Simulation summary

fcc Zr by r2SCAN → optical reflectivity R at 450 nm 52 %, optical reflectivity R at 550 nm 54 %, optical reflectivity R at 633 nm 59 %, optical reflectivity R at 650 nm 60 %
NbVMn2 (space group Fm-3m) by r2SCAN → optical reflectivity R at 450 nm 50 %, optical reflectivity R at 550 nm 50 %, optical reflectivity R at 633 nm 51 %, optical reflectivity R at 650 nm 51 %
Pd1 Ra4 (space group P2/m) by r2SCAN+rVV10 → optical reflectivity R at 450 nm 56 %, optical reflectivity R at 550 nm 59 %, optical reflectivity R at 633 nm 57 %, optical reflectivity R at 650 nm 57 %
In1 Ir2 Mg2 Rh1 Y3 (space group Amm2) by r2SCAN → optical reflectivity R at 450 nm 55 %, optical reflectivity R at 550 nm 54 %, optical reflectivity R at 633 nm 55 %, optical reflectivity R at 650 nm 56 %